Calculated properties

* In on Hf's site near the interface of amorphous HfO2 on amorphous In2O3, 2.2 Å into the amorphous HfO2 from interface 1, at a site bonded to 6 O: r²SCAN (remark: one site in one model; a metastable level in HSE06; the same calculation in HSE06 missed its lab check) (0/-1) charge transition level above the VBM of amorphous In₂O₃ 0.39 eV